Calculated properties

| formula | space group | theory | frequency of the strongest IR mode [cm-1] | infrared intensity IIR of the strongest IR-active phonon [km/mol] | total infrared absorption intensity [km/mol] | highest polar longitudinal optical phonon frequency [cm-1] |
|---|---|---|---|---|---|---|
| CuNbO3 | P2_1/c | DFT (r2SCAN) | 206 | 1428 | 8369 | 776 |
| Sr2Ag2NiO2Se2 | I4/mmm | r²SCAN and PBEsol+U | 325 | 1213 | 3993 | 464 |
| Y2ScSbO7 | Imma | DFT (r2SCAN) | 394 | 1437 | 9961 | 795 |
| FeZrF6 | Immm | r²SCAN+U and HSE06 | 497 | 804 | 3065 | 650 |
| Fe2SeS | P4mm | r²SCAN+rVV10 and HSE06 | 247 | 70.4 | 160 | 337 |
| InTiF6 | P-1 | r²SCAN+U and HSE06 | 515 | 762 | 2744 | 664 |
| BOF | Cm | r²SCAN+rVV10 and r²SCAN | 1234 | 1437 | 2138 | 1562 |
| ε-Bi2O3 | Pccn | DFT (r2SCAN) | 326 | 1367 | 4731 | 606 |